{"formula": "SrCu4As2", "sg": "R-3m", "case": "slab: large", "xc": "DFT-r2SCAN", "remark": "−0.07 eV and +0.54 eV on other faces", "difference in adsorption energy (H minus CO) at the r2SCAN level [eV]": 0.61}
{"formula": "Ti2GeSi3", "sg": "C2", "xc": "DFT-r2SCAN", "remark": "+1.51 eV and +0.90 eV on other faces", "difference in adsorption energy (H minus CO) at the r2SCAN level [eV]": 1.52}